Task: estimate the PBE+D3(BJ) result for ZrHf2S6 in No. 148 (biaxial ε_∥ = -1%, (0001) plane).
Answer: average volume per atom 21.3 Å³/atom

Task: estimate the r2SCAN+rVV10 result for Ru4NbTaTi2 in No. 123 (remark: doubtful: it includes the strain energy of another functional's geometry).
Answer: E_f -0.55 eV per atom

Q: What does LDA give for wurtzite AlAs in P63mc?
A: The bulk modulus B_0 is 74 GPa.
Experimentally, AlAs (zincblende, F-43m) has a bulk modulus of 77 GPa.

Q: What does PBE0 give for Al3AsSb2 in No. 156 (biaxial ε_∥ = +3%, (11-20) plane)?
A: The calculated band gap is 1.27 eV.

Task: estimate the PET-OMat-S (machine-learned potential) result for In6N5P in P3m1.
Answer: average volume per atom 17.5 Å³/atom

Q: What does rev-vdW-DF2 give for beta-Pb3P2O8 in R-3m (+2% biaxial strain in the (11-20) plane)?
A: The strain component in the direction normal to (11-20) is -1.915 %.

Task: estimate the GFN1-xTB (tight binding) result for TiS2 (titanium(IV) sulfide) in No. 164 (biaxial ε_∥ = -1.2%, (0001) plane) (remark: doubtful: it relaxed to a cell whose proportions differ from the given one's by over 8%).
Answer: density of states within about 0.2 eV of the Fermi energy 0.319 states/eV per atom, average Fermi velocity 1.037 10⁵ m/s, strain energy 1.738 meV per atom and average in-plane normal stress (+ tensile, − compressive) -1.565 GPa

Q: What does PBE0 give for ordered CdSe0.5Te0.5 in No. 160?
A: The calculated band gap is 1.73 eV.

Q: What does SCAN give for L12 Ir3Ta in No. 221 (+2.25% biaxial strain in (001), no Poisson relaxation)?
A: The density of states within about 0.2 eV of the Fermi energy is 0.319 states/eV per atom, the average Fermi velocity is 6.527 10⁵ m/s, the strain energy is 37.13 meV per atom and the average in-plane normal stress (+ tensile, − compressive) is 17.58 GPa.

Q: What does EAM (force field) give for Ta7W in Im-3m (+4.5% biaxial strain in the (001) plane, other dimensions held)?
A: The strain energy is 90.54 meV per atom and the average in-plane normal stress (+ tensile, − compressive) is 16.56 GPa.

Q: What does AM05 give for HfTi2TaN4 in P2/m?
A: The average volume per atom is 10.1 Å³/atom.

Task: estimate the PBEsol result for Al2Nb3Ti3C4 in No. 156.
Answer: average volume per atom 12.7 Å³/atom